Simulation summary

When an O atom (bonded to 3 In and 1 Zn; 3.18 Å from the defect) at interstitial H (charge +1; as a hydroxyl; nearest metals Ga at 2.5 Å, Zn at 2.6 Å, Zn at 2.8 Å, In at 2.9 Å and In at 2.9 Å) in a-InGaZnO (In:Ga:Zn = 2:3:1) is calculated with HSE06 on r2SCAN geometries (remark: such values missed their lab check; a learned potential made the glass), the ¹⁷O C_Q is 1.19 MHz.
When an O atom (bonded to 3 In and 1 Zn; to 4 In and 1 Zn without the defect; 2.65 Å from the defect) at interstitial H (charge -1; as a hydroxyl; nearest metals Zn at 2.3 Å, In at 2.5 Å, In at 2.7 Å, In at 2.8 Å and In at 2.9 Å) in amorphous indium zinc oxide with an atomic In:Zn ratio of 2:1 is calculated with LAK on r2SCAN geometries (remark: such values missed their lab check; a learned potential made the glass; it may ionize in a larger cell; metals trap two of the electrons, and in HSE06 such forms are almost never as stable as charge +1), the ¹⁷O C_Q is -2.02 MHz.
When an O atom (bonded to 1 Ga and 2 Zn at 1.84 to 2.01 Å) in amorphous gallium zinc oxide with an atomic Ga:Zn ratio of 1:1 (defect-free, melt-quenched sample 6) is calculated with LAK on r2SCAN geometries (remark: such values missed their lab check; a learned potential made the glass), the ¹⁷O C_Q is 2.40 MHz.
When an O atom (of a hydroxyl; neighbours Ga at 1.86 Å (which has 4 O), Ga at 1.89 Å (4 O); H at 1.001 Å; 1.0 Å from the defect) at an O vacancy holding two H (charge +2; as one H on metal and a hydroxyl; the missing O was bonded to 3 Ga; nearest metals Ga at 1.6 Å, Ga at 2.6 Å, Ga at 3.0 Å, Ga at 3.3 Å and Ga at 3.3 Å) in amorphous gallium zinc oxide with an atomic Ga:Zn ratio of 5:1 is calculated with HSE06 on r2SCAN geometries (remark: such values missed their lab check; a learned potential made the glass), the ¹⁷O C_Q is 5.42 MHz and the EFG asymmetry parameter η is 0.52.
We ran LAK on r2SCAN geometries on an O atom (bonded to 1 In, 1 Ga and 2 Zn; 3.64 Å from the defect) at an O vacancy holding one H (charge +1; as H on metal; the missing O was bonded to 3 In and 1 Zn; nearest metals Zn at 1.9 Å, In at 2.1 Å, In at 2.2 Å, In at 2.8 Å and Zn at 3.0 Å) in a-InGaZnO (In:Ga:Zn = 5:1:3) (remark: such values missed their lab check; a learned potential made the glass) and found that its ¹⁷O C_Q is 2.14 MHz.
When an O atom (bonded to 2 In and 2 Zn at 1.98 to 2.24 Å) in amorphous In-Zn oxide (In:Zn = 1:2) (defect-free, quenched sample 6) is calculated with LAK on r2SCAN geometries (remark: such values missed their lab check; a learned potential made the glass), the ¹⁷O C_Q is 2.23 MHz.
When an O atom (bonded to 3 In and 1 Ga; 3.31 Å from the defect) at an O vacancy (charge +2; the missing O was bonded to 1 Ga and 3 Zn; nearest metals Zn at 2.4 Å, Zn at 2.5 Å, Zn at 2.6 Å, Ga at 2.7 Å and In at 3.1 Å) in a-InGaZnO (In:Ga:Zn = 3:2:1) is calculated with LAK on r2SCAN geometries (remark: such values missed their lab check; a learned potential made the glass), the ¹⁷O C_Q is 3.44 MHz.
We ran LAK on r2SCAN geometries on an O atom (bonded to 2 In and 1 Ga at 1.82 to 2.17 Å) in amorphous In-Ga oxide (In:Ga = 1:2) (defect-free, quenched sample 5) (remark: such values missed their lab check; a learned potential made the glass) and found that its ¹⁷O C_Q is 5.09 MHz.